Simulation summary

Bi₂S₃ [Pnma] | HSE06+D3 | net magnetization: 0.00 μ_B/atom
AuPS4 [P-1] | DFT (PBE) | net magnetization: 0.00 μ_B/atom
AgO₆P₂ [P2/m] | DFT (r2SCAN) | net magnetization: 0.00 μ_B/atom
Ag₄GdZn [F-43m] | DFT (r2SCAN) | net magnetization: 0.00 μ_B/atom
Ba₃O₆W [P-1] | DFT (r2SCAN) | net magnetization: 0.00 μ_B/atom
Tl5O4F2 [C2/m] | r2SCAN+rVV10 | net magnetization: 0.00 μ_B/atom
CsMoTeO6 [Imma] | DFT (PBE) | net magnetization: 0.00 μ_B/atom
C₂FeO₆Zn [R-3] | r2SCAN+U | net magnetization: 0.00 μ_B/atom
perovskite CeFeO₃ | r2SCAN+U | net magnetization: 0.00 μ_B/atom
Cs₂Se₆ThU [Fm-3m] | r2SCAN+rVV10 | net magnetization: 0.00 μ_B/atom
CuGaSnS4 [Imma] | DFT (r2SCAN) | net magnetization: 0.00 μ_B/atom
1T-PdS2 [P-3m1] | r2SCAN+rVV10 | net magnetization: 0.00 μ_B/atom
CdHf₂N [P6₃/mmc] | DFT (r2SCAN) | net magnetization: 0.00 μ_B/atom
Ni3Pt [Pnma] | DFT (r2SCAN) | net magnetization: 0.66 μ_B/atom; vs measured: Ni0.75Pt0.25 (alloy): saturation moment per atom 0.44 μB
GdInPt₄ [F-43m] | DFT (r2SCAN) (remark: the magnetic order is undecided) | net magnetization: 1.18 μ_B/atom
SrZnI4 [I41/a] | HSEsol | net magnetization: 0.00 μ_B/atom
Ca₃Tl [Fm-3m] | DFT (r2SCAN) | net magnetization: 0.00 μ_B/atom
Ac₂O₂Se [I4/mmm] | DFT (PBE) | net magnetization: 0.00 μ_B/atom
K₂Mn₂NiS₄ [C222] | DFT (r2SCAN) | net magnetization: 0.00 μ_B/atom
CaGa₂Pr [Amm2] | DFT (r2SCAN) (remark: 4f moments left out) | net magnetization: 0.00 μ_B/atom
Fe₂Fr₂O₁₃U₃ [R-3m] | r2SCAN+U | net magnetization: 0.00 μ_B/atom
AtBrFr [I4/mmm] | DFT (r2SCAN) | net magnetization: 0.00 μ_B/atom
NiSr₈Y [Cmcm] | DFT (r2SCAN) | net magnetization: 0.03 μ_B/atom
CrF₆Mo [P2₁/c] | r2SCAN+U | net magnetization: 0.00 μ_B/atom